At the HSE06 level, the point defect Ca_C in cubic diamond (carbon) shows a distance from the Ca atom to its nearest neighbour, C (charge +2) of 1.93 Å, a displacement of the Ca atom from the lattice site (charge +2) of 0.21 Å, a distance from the Ca atom to its nearest neighbour, C (charge +1) of 1.82 Å, a displacement of the Ca atom from the lattice site (charge +1) of 0.54 Å, a distance from the Ca atom to its nearest neighbour, C (charge 0) of 1.82 Å and a displacement of the Ca atom from the lattice site (charge 0) of 0.50 Å.